low-density amorphous structure of InGaZnO4 at 5.24 grams per cubic centimetre, O atom (bonded to 2 In and 1 Ga; 2.58 Å from the defect) at interstitial H (charge -1; as H on metal; nearest metals Ga at 1.6 Å, In at 2.0 Å, Ga at 2.9 Å, Ga at 3.1 Å and Ga at 3.1 Å) by r2SCAN meta-GGA (remark: not checked against measurements; a learned potential made the glass; usually not the lowest form at this charge; without the cell's charged background, about 0.2 eV higher per unit of positive charge; with the core hole its sign may differ) → ΔEB(O 1s, initial state) with respect to the pristine-film O average -0.35 eV, defect-induced initial-state shift in the O 1s binding energy of the same atom -0.34 eV